Calculated properties

* CoCu2Al8 (#12), (001) face, 9.9 Å thick: vdW-DF-C09 (remark: doubtful: it includes the strain energy of another functional's geometry) surface formation energy 1.40 J/m2
* U2Ni2In (#127), (100) face, 3.7 Å thick: r2SCAN (remark: doubtful) surface formation energy 1.45 J/m2
* Na5H4F (#12), (100) face, 9.7 Å thick: r2SCAN surface formation energy 0.79 J/m2
* TaPd8 (#139), (100) face, 16.5 Å thick: BLYP (remark: doubtful: it includes the strain energy of another functional's geometry) surface formation energy 1.25 J/m2
* cupric molybdate-III, (010) face, 9.7 Å thick: PET-OMat-S (machine-learned potential) (remark: not the ground state) surface formation energy 0.68 J/m2
* ordered Cd0.5Zn0.5S (#26), (110) face, 6.8 Å thick: PBEsol surface formation energy 0.40 J/m2
* TaTe2Br2 (#12), (110) face, 11.1 Å thick: r2SCAN (remark: doubtful: it includes the strain energy of another functional's geometry) surface formation energy -0.02 J/m2
* Fr2BiF6 (#164), (10-11) face, 7.6 Å thick: PBEsol surface formation energy 0.12 J/m2
* Zr2Co3Si4 (#64), (110) face, 4.8 Å thick: LDA (remark: doubtful: it includes the strain energy of another functional's geometry) surface formation energy 2.56 J/m2
* Mg5Pt2 (#15), (001) face, 11.2 Å thick: PBEsol surface formation energy 1.34 J/m2
* Y2Pt2Sn (P4/mbm), (100) surface, 3.8 Å film: r2SCAN surface formation energy 1.43 J/m2
* Sc5Ru4Au (#123), (110) face, 4.5 Å thick: r2SCAN surface formation energy 1.81 J/m2
* Au3Ag3In2 (#156), (11-20) face, 4.4 Å thick: r2SCAN (remark: doubtful: it includes the strain energy of another functional's geometry) surface formation energy 0.75 J/m2
* HfAg3 (P4/nmm), (100) surface, 8.0 Å film: SG4 (remark: doubtful: it includes the strain energy of another functional's geometry) surface formation energy 1.55 J/m2
* FeIrPt6 (#139), (100) face, 7.7 Å thick: PET-OMat-S (machine-learned potential) surface formation energy 2.11 J/m2
* HgZn2S2Se (#156), (11-20) face, 9.9 Å thick: r2SCAN surface formation energy 0.34 J/m2